PBEsol predicts that a neutral vacancy on the O sublattice in Sr₂Fe₂OS₂F₂ (I4/mmm) (supercell size: 36 atoms) has an average DOS within approximately ±0.4 eV of the Fermi level of 0.404 states/eV per atom, a spin polarization P close to the Fermi level of -31.92 % and a largest on-site spin moment of 3.053 μB.

vdW-DF-cx gives As substituting for Ge (site 2 of 3) in Nb2W2Ge3Si5 (Pmm2) (1 in 6) an average DOS within approximately ±0.4 eV of the Fermi level of 0.277 states/eV per atom.

PBEsol gives RbO₃ (rubidium ozonide) (P2₁/c) an average DOS within approximately ±0.4 eV of the Fermi level of 0.631 states/eV per atom.

PBEsol gives a neutral P self-interstitial in tetragonal germanium monophosphide (supercell size: 32 atoms) an average DOS within approximately ±0.4 eV of the Fermi level of 0.269 states/eV per atom.

r2SCAN predicts that a neutral Ti interstitial in Ti2N (P-3m1) (27-atom cell) has an average DOS within approximately ±0.4 eV of the Fermi level of 0.708 states/eV per atom.

SG4 gives Zr₁₅SnNb₄C₈N₁₂ (Cm) an average DOS within approximately ±0.4 eV of the Fermi level of 0.278 states/eV per atom.

PBEsol gives neutral Se on the Te site (site 3 of 3) in Pt₄S₂Se₃Te₃ (Pm) (supercell size: 24 atoms) an average DOS within approximately ±0.4 eV of the Fermi level of 0.299 states/eV per atom.

HSE06 predicts that a neutral Zn vacancy (8-fold site) in Ca2Pt4Zn3Sn (P-4m2) (30-atom cell) has an average DOS within approximately ±0.4 eV of the Fermi level of 0.288 states/eV per atom.

r2SCAN gives Ag substituting for Rh in MnFeRh4Al2 (P4/mmm) (1 in 16) an average DOS within approximately ±0.4 eV of the Fermi level of 0.255 states/eV per atom, a spin polarization P close to the Fermi level of -5.73 %, a net spin magnetic moment per cell of 35.68 μB and a largest on-site spin moment of 3.970 μB.

r2SCAN predicts that a Ga-for-Ge substitution (9-fold site) in BaPd₆Ge₄ (P6̄m2) (sublattice concentration 1/12) has an average DOS within approximately ±0.4 eV of the Fermi level of 0.394 states/eV per atom.

N12 predicts that Cr3Si-type Nb₃Rh has an average DOS within approximately ±0.4 eV of the Fermi level of 0.939 states/eV per atom.

r2SCAN predicts that Ta substituting for Pt in VPt3 (Pm-3m) (1 in 24) has an average DOS within approximately ±0.4 eV of the Fermi level of 0.848 states/eV per atom, a spin polarization P close to the Fermi level of 58.36 %, a net spin magnetic moment per cell of 14.39 μB and a largest on-site spin moment of 1.897 μB.